Calculated properties

rhodium silicide (RhSi) (space group Pnma, #62), C(i), a further low-energy position, C adjacent to 3 Si and 2 Rh, 1.43 Å off the closest undisplaced Rh site
functional: r²SCAN
remark: rough, from a coarse k-mesh
trace of the relaxation volume tensor: 9.6 Å^3